We ran DFT (r2SCAN) on Zn2TiHf (#123) and found that its Bader volume averaged over Hf sites is 16.6 Å³, its Bader volume averaged over Ti sites is 12.1 Å³ and its Bader volume averaged over Zn sites is 18.5 Å³.
We ran DFT (r2SCAN) on YGdO2S (#156) and found that its Bader volume averaged over Gd sites is 15.1 Å³, its Bader volume averaged over Y sites is 13.1 Å³, its Bader volume averaged over O sites is 14.4 Å³ and its Bader volume averaged over S sites is 27.0 Å³.
We ran DFT (r2SCAN) on Co2Y2GeC (#71) and found that its Bader volume averaged over Y sites is 15.9 Å³, its Bader volume averaged over Co sites is 17.0 Å³, its Bader volume averaged over Ge sites is 22.0 Å³ and its Bader volume averaged over C sites is 13.9 Å³.
When Cr2ScNa3S6 (#12) is calculated with DFT (r2SCAN), the Bader volume averaged over Na sites is 8.9 Å³, the Bader volume averaged over Sc sites is 9.9 Å³, the Bader volume averaged over Cr sites is 9.9 Å³ and the Bader volume averaged over S sites is 27.7 Å³.
We ran r2SCAN+U on MnK2F6 (#225) and found that its Bader volume averaged over K sites is 18.6 Å³, its Bader volume averaged over Mn sites is 6.1 Å³ and its Bader volume averaged over F sites is 14.9 Å³.
We ran r2SCAN+U on Na3FeB4O9 (P21/m) and found that its Bader volume averaged over Na sites is 8.6 Å³, its Bader volume averaged over Fe sites is 9.6 Å³, its Bader volume averaged over B sites is 1.4 Å³ and its Bader volume averaged over O sites is 15.8 Å³.
When Sr5Sb3F (#140) is calculated with r2SCAN+rVV10, the Bader volume averaged over Sr sites is 21.4 Å³, the Bader volume averaged over Sb sites is 55.9 Å³ and the Bader volume averaged over F sites is 16.3 Å³.
We ran r2SCAN+rVV10 on BiAgSe2 (#43) and found that its Bader volume averaged over Ag sites is 20.5 Å³, its Bader volume averaged over Bi sites is 23.5 Å³ and its Bader volume averaged over Se sites is 27.7 Å³.